Computed values

compound	case	functional	remark	passivation reaction energy (negative if exothermic) exchanging atoms with O2 molecules (Fermi level at mid-gap of monolayer MoS2) [eV]	passivation reaction energy (negative if exothermic) from H2O, releasing H2 (Fermi level at mid-gap of monolayer MoS2) [eV]
near-interface V_S–O defect in an a-Al2O3/ML MoS2 stack	z = 1.5 Å into the MoS2 monolayer, with z = 0 at interface 1	r²SCAN+rVV10	one site in one model; not checked against measurements	-4.33	-1.84